Calculated properties

Q: What does HSE06 give for CuZn(SO4)2 (P21/c, #14)?
A: The calculated smallest direct band-gap energy Eg,dir is 3.92 eV.

Task: estimate the HSE06 result for CsGeNbS5 (P-1).
Answer: calculated smallest direct band-gap energy Eg,dir 1.64 eV and calculated energy gap including spin-orbit interaction 1.63 eV

Q: What does HSE06 give for BiGeSbO6 (P312, #149)?
A: The calculated smallest direct band-gap energy Eg,dir is 4.18 eV, the calculated energy gap including spin-orbit interaction is 3.19 eV and the calculated direct gap Eg,dir with spin-orbit coupling included is 3.49 eV.

Q: What does r2SCAN+rVV10 give for Ba2SrThSe7 (Imm2, #44)?
A: The calculated smallest direct band-gap energy Eg,dir is 0.97 eV and the calculated energy gap including spin-orbit interaction is 0.92 eV.

Q: What does HSE06 give for Y3Ga3Cr2O12 (Ia-3d, #230)?
A: The calculated smallest direct band-gap energy Eg,dir is 4.88 eV.

Q: What does HSE06 give for C7H7BN2O (P21/c)?
A: The calculated smallest direct band-gap energy Eg,dir is 3.80 eV and the calculated energy gap including spin-orbit interaction is 3.78 eV.

Task: estimate the HSE06 result for C17H17ClN2O (P-1, #2).
Answer: calculated smallest direct band-gap energy Eg,dir 3.72 eV and calculated energy gap including spin-orbit interaction 3.66 eV

Q: What does HSE06 give for FeF4 (P212121)?
A: The calculated smallest direct band-gap energy Eg,dir is 3.17 eV.

Q: What does HSE06 give for Y3AgO6 (P-1, #2)?
A: The calculated smallest direct band-gap energy Eg,dir is 2.62 eV and the calculated energy gap including spin-orbit interaction is 2.47 eV.

Task: estimate the r2SCAN+U+rVV10 result for KAgNiCl6 (P312, #149).
Answer: calculated smallest direct band-gap energy Eg,dir 0.59 eV

Q: What does HSE06 give for CsLi2TlCl6 (Cm)?
A: The calculated smallest direct band-gap energy Eg,dir is 3.40 eV, the calculated energy gap including spin-orbit interaction is 3.29 eV and the calculated direct gap Eg,dir with spin-orbit coupling included is 3.41 eV.

Q: What does HSE06 give for CoPtTeO6 (P42nm)?
A: The calculated smallest direct band-gap energy Eg,dir is 1.79 eV and the calculated energy gap including spin-orbit interaction is 1.70 eV.

Task: estimate the HSE06 result for FeV5(PO4)6 (P1).
Answer: calculated smallest direct band-gap energy Eg,dir 2.00 eV

Task: estimate the r²SCAN result for K4SnO3 (Pbca).
Answer: calculated smallest direct band-gap energy Eg,dir 2.57 eV and calculated energy gap including spin-orbit interaction 2.57 eV

Task: estimate the r2SCAN+rVV10 result for C11H12ClNO3 (P-1, #2).
Answer: calculated smallest direct band-gap energy Eg,dir 2.69 eV

Q: What does r2SCAN+rVV10 give for Cs2PdI2Cl2 (Cmmm, #65)?
A: The calculated smallest direct band-gap energy Eg,dir is 1.23 eV and the calculated energy gap including spin-orbit interaction is 1.10 eV.